DFT results

crystal & system & method & remark & IIR per cell (E ⊥ surface) [km/mol] \\
\hline
low-cristobalite SiO2(101) (single-silanol coverage: 4.9 nm⁻²) & band of the Hf-S stretch of SH bonded to Hf (mixed with the torsion of SH bonded to Hf; one mode per cell) at the reacting site after the step O-HfI3* + H2S → O-HfI2(SH)* + HI (earlier: HfI4 binds at O-H and loses I as HI), 1.6 nm² surface cell & GGA-PBEsol & not checked against measurements; the product may have lower forms; less sure, as it couples to atoms that were held & 0.7 \\